{"formula": "A-type lanthanum sesquioxide", "case": "substitutional Zn on the La site, charge +2, spin 3/2, about C3v symmetry, nucleus: La with 7 O at 2.34 to 2.76 Å, 2.75 Å from the atom with the most spin, mean of 3 alike", "xc": "r2SCAN on HSE06 geometries", "remark": "a lower, rearranged state exists; the ground state is unsure; the isotropic part lacks core polarization", "¹³⁹La isotropic hyperfine coupling constant [MHz]": -8.28, "b(¹³⁹La) (A∥ = a_iso + 2b) [MHz]": 0.72}